Computed values

Compound & Symmetry & System & Method & Result & lab value \\
\hline
PdNiGe2 & Pmn2_1, #31 & (100)-oriented surface, slab thickness = 7.0 Å & DFT-PBEsol & electronic density of states near the Fermi level (within about 0.2 eV) 0.448 states/eV per atom & - \\
α-MoO3 & Pnma & sheet, 2 layers & rev-vdW-DF2 & EA 6.99 eV & MoO3 (Pnma): electron affinity = 6.4 eV \\